Calculated properties

1. a free-standing (001) film of 6 cation layers cut from tetragonal (P42/nmc) ZrO2, indexed on a 3.6 × 3.6 × 5.2 Å cell, with 2 × (O replaced by 2 F) on each face per 26 Å² cell: r2SCAN+rVV10 (remark: not checked against measurements; it may have no barrier to the lower form; only metastable) surface stress component parallel to the 5.08 Å lattice vector (positive = tensile) -2.54 N/m, surface stress in the in-plane direction orthogonal to the 5.08 Å edge of the surface cell (positive values tensile) -3.02 N/m, unsigned shear surface stress along the cell's 5.08 Å side 0.39 N/m